First-principles data

wurtzite gallium(III) nitride (P63mc), nearest-neighbor Al(Ga)–Be(Ga) pair, charge 0, Cs symmetry, local vibrational mode: the 5th highest of 8, in a phonon gap
functional: r2SCAN
remark: its lab check passed, but had no case like this
harmonic ¹⁴N → ¹⁵N isotope shift for an N atom 1.88 Å from the defect Al atom: -6.4 cm^-1

monoclinic hafnium dioxide, nearest-neighbor Ti(Hf)–H(i) pair, charge 0, C1 symmetry, local vibrational mode: the highest of 3, mainly a stretch of O-H
functional: r2SCAN
remark: rough, as the stretch pulls hard on its neighbours
deuterium isotopic shift Δν in the harmonic approximation (D substituted for the defect H): -908.9 cm^-1
harmonic frequency ratio r = ω(H)/ω(D) for deuterium substitution of the defect's hydrogen: 1.374
harmonic isotopic shift on replacing ¹⁶O with ¹⁸O at a site 0.98 Å from the defect's H: -10.8 cm^-1

2H-MoS2 (P63/mmc), N on S's site next to Se on S's site, 2H polytype, at the measured lattice, charge 0, C1 symmetry, local vibrational mode: the 3rd highest of 4
functional: r2SCAN
ν_harm(¹⁵N) − ν_harm(¹⁴N) for isotopic substitution of the defect N: -17.4 cm^-1

4H-SiC (P63mc), C on Si's site next to Ga on Si's site, 4H polytype, charge 0, Cs symmetry, local vibrational mode: the highest of 3, mostly of atoms other than the defect's C, in a phonon gap
functional: r2SCAN
remark: its lab check passed, but had no case like this
Δω_harm (¹²C→¹³C at defect C): -1.9 cm^-1

MgO (Fm-3m), B on Mg's site next to N on O's site, charge 0, Cs symmetry, local vibrational mode: the 3rd highest of 4
functional: r2SCAN
remark: its lab check passed, but had no case like this
ν_harm(¹⁵N) − ν_harm(¹⁴N) for isotopic substitution of the defect N: -8.1 cm^-1
Δω_harm (¹¹B→¹⁰B at defect B): 4.3 cm^-1

α-aluminium oxide, nearest-neighbor Mg(Al)–N(O) pair, charge +3, C1 symmetry, local vibrational mode: the 2nd highest of 2, an asymmetric O-N-O stretch
functional: r2SCAN
remark: its lab check passed, but had no case like this
ν_harm(¹⁵N) − ν_harm(¹⁴N) for isotopic substitution of the defect N: -16.1 cm^-1